Task: estimate the r2SCAN+rVV10 result for Ac1 Bi2 Cu1 (No. 129).
Answer: current spin polarisation (positive for majority spin) 0.0 %, rms Fermi velocity 10.13 10⁵ m/s, lowest plasma frequency ω_p along any direction 1.91 eV, electron mean free path–resistivity product λρ_0 22.3 10⁻¹⁶ Ω m², ρ × λ (best axis) 16.5 10⁻¹⁶ Ω m² and ρλ along the worst axis 76.9 10⁻¹⁶ Ω m²